Computed values

Q: What does RPBE on rescaled r²SCAN geometries give for a free-standing 0.48 nm diameter [100] nanowire of OsAl (Pm-3m) (4 atoms per repeat, as Al2Os2) (remark: this method missed its lab check on elements' work functions)?
A: The workfunction ϕ is 4.06 eV.

Task: estimate the r²SCAN result for an unsupported 0.71-nm-thick nanosheet with (001) faces, made of Ru2Al3 (I4/mmm) (atomic layers: 5, termination: Al on Ru (both surfaces), as-cut outer layer spacing: 1.26 Å) (remark: this method missed its lab check on elements' work functions).
Answer: workfunction ϕ 3.37 eV

Q: What does RPBE on rescaled r²SCAN geometries give for a free-standing 1.03 nm thick (0001) film of Pd2Al3 (P-3m1) (10 atomic layers, both faces Al-terminated and cut 1.02 Å above the next Pd layer) (remark: this method missed its lab check on elements' work functions)?
A: The workfunction ϕ is 4.05 eV.

Task: estimate the r²SCAN result for an unsupported Ø 0.75 nm nanowire with [100] axial orientation, made of Os2Al3 (I4/mmm) (10 atoms/cell, cell formula Al6Os4) (remark: this method missed its lab check on elements' work functions; magnetic here, unlike the bulk, perhaps spuriously).
Answer: workfunction ϕ 4.32 eV

Task: estimate the PBEsol on rescaled r²SCAN geometries result for an unsupported 1.13-nm-thick nanosheet with (100) faces, made of HfN (Fm-3m) (thickness of 5 atomic planes) (remark: this method missed its lab check on elements' work functions).
Answer: workfunction ϕ 2.36 eV

Q: What does rev-vdW-DF2 give for C/Rh(100) adlayer system with atomic C (1.16 nm² surface supercell) (remark: the surface itself rearranges)?
A: The Φ at 15.5 adsorbates per nm² is 5.48 eV and the layer-averaged Bader charge of the adsorbates at a surface density of 15.5 nm⁻² is -0.51 e.

Task: estimate the PBEsol on rescaled r²SCAN geometries result for an unsupported 3.1-nm-thick nanosheet with (110) faces, made of PtAl (P2_13) (54 atomic planes thick, aluminum outermost on each side, initially 0.65 Å from the aluminum–platinum plane beneath) (remark: this method missed its lab check on elements' work functions).
Answer: workfunction ϕ 4.69 eV

Task: estimate the r²SCAN+rVV10 result for the clean ZrN(100) surface after uptake of 28.6 H atoms/nm² (surface unit cell of 0.84 nm²) (remark: a rebuilt layer, which a real surface needn't reach).
Answer: vacuum level relative to the Fermi level 3.56 eV and Φ(modified) − Φ(unmodified) 1.27 eV

Task: estimate the r²SCAN result for a free-standing 1.43 nm thick (112) film of Pt2Si (I4/mmm) (7 atomic layers) (remark: this method missed its lab check on elements' work functions).
Answer: workfunction ϕ 5.33 eV

Task: estimate the r²SCAN result for an unsupported Ø 2.03 nm nanowire with [100] axial orientation, made of TiSi2 (Fddd) (a < b < c setting, 111 atoms per wire unit cell, composition Ti37Si74) (remark: this method missed its lab check on elements' work functions).
Answer: workfunction ϕ 4.16 eV

Q: What does r²SCAN give for a free-standing 1.61 nm thick (10-10) film of TaSi2 (P6222) (23 atomic layers, both faces Si-terminated and cut 0.66 Å above the next Si layer) (remark: this method missed its lab check on elements' work functions)?
A: The workfunction ϕ is 4.45 eV.

Task: estimate the r²SCAN result for a free-standing 0.96 nm diameter [110] nanowire of RuSi (Pm-3m) (24 atoms per repeat, as Ru12Si12) (remark: this method missed its lab check on elements' work functions).
Answer: workfunction ϕ 4.44 eV

Task: estimate the rev-vdW-DF2 result for an adlayer of MoO2 on Mo(321) (1.11 nm² cell) (remark: at best metastable in rev-vdW-DF2).
Answer: Φ at 9.0 adsorbates per nm² 5.78 eV, layer-averaged Bader charge of the adsorbates at a surface density of 9.0 nm⁻² -0.63 e, Φ at 10.8 adsorbates per nm² 5.37 eV and layer-averaged Bader charge of the adsorbates at a surface density of 10.8 nm⁻² -0.55 e

Q: What does RPBE on rescaled r²SCAN geometries give for a free-standing 1.24 nm thick (100) film of Nb3Al (Pm-3n) (9 atomic layers, both faces Al/Nb-terminated) (remark: this method missed its lab check on elements' work functions)?
A: The workfunction ϕ is 4.04 eV.

Q: What does rev-vdW-DF2 give for an adlayer of EtCp on Al-terminated NiAl(100) (1.49 nm² surface supercell)?
A: The Φ at 4.7 adsorbates per nm² is 3.68 eV and the layer-averaged Bader charge of the adsorbates at a surface density of 4.7 nm⁻² is -1.30 e.

Task: estimate the r²SCAN result for an unsupported 0.71-nm-thick nanosheet with (111) faces, made of Ag (Fm-3m) (thickness: 3 atomic layers, adsorbate: H (ordered, top side only), coverage: 6.9 atoms/nm²) (remark: this method missed its lab check on elements' work functions; the adsorbed layer is unstable against desorbing as molecules).
Answer: (Φ_top + Φ_bottom)/2 4.52 eV

Q: What does r²SCAN give for an unsupported 1.34-nm-thick nanosheet with (0001) faces, made of Re (P6_3/mmc) (thickness of 6 atomic planes) (remark: this method missed its lab check on elements' work functions)?
A: The workfunction ϕ is 4.97 eV.

Q: What does rev-vdW-DF2//r²SCAN+rVV10 give for ruthenium (10-10) surface, bare before adsorption, with 4.4 × 10¹⁴ I atoms/cm² adsorbed (surface unit cell of 0.92 nm²) (remark: r2SCAN+rVV10 missed its lab check on level shifts; r2SCAN+rVV10's magnetism here may be an artefact)?
A: The vacuum level relative to the Fermi level is 4.79 eV and the Φ(modified) − Φ(unmodified) is -0.22 eV.

Q: What does r²SCAN give for an unsupported Ø 1.62 nm nanowire with [110] axial orientation, made of TaAs (I4_1md) (58 atoms/cell, cell formula Ta29As29) (remark: this method missed its lab check on elements' work functions; partly reconstructed from the ideal cut; a lower structure may have been missed)?
A: The workfunction ϕ is 4.53 eV.

Task: estimate the PBEsol on rescaled r²SCAN geometries result for a free-standing 0.81 nm diameter [100] nanowire of Al3Zr (I4/mmm) (D023 structure, 12 atoms per repeat, as Al9Zr3) (remark: this method missed its lab check on elements' work functions).
Answer: workfunction ϕ 3.89 eV

Q: What does RPBE//r²SCAN+rVV10 give for O-precovered W(110) (θ_O = 0.5 ML, threefold hollow, 2×1) (surface unit cell of 1.13 nm²)?
A: The vacuum level relative to the Fermi level is 4.84 eV.

Task: estimate the r²SCAN result for an unsupported Ø 0.46 nm nanowire with [110] axial orientation, made of PtAl2 (Fm-3m) (4 atoms/cell, cell formula Al3Pt) (remark: this method missed its lab check on elements' work functions).
Answer: workfunction ϕ 4.20 eV

Q: What does RPBE on rescaled PBEsol geometries give for an unsupported Ø 1.19 nm nanowire with [10-10] axial orientation, made of Co (P6_3/mmc) (periodic cell containing 46 atoms) (remark: this method missed its lab check on elements' work functions)?
A: The workfunction ϕ is 4.23 eV.

Task: estimate the RPBE on rescaled r²SCAN geometries result for an unsupported 0.71-nm-thick nanosheet with (111) faces, made of Au (Fm-3m) (thickness: 3 atomic layers, adsorbate: H (ordered, top side only), coverage: 6.8 atoms/nm²) (remark: this method missed its lab check on elements' work functions).
Answer: (Φ_top + Φ_bottom)/2 4.97 eV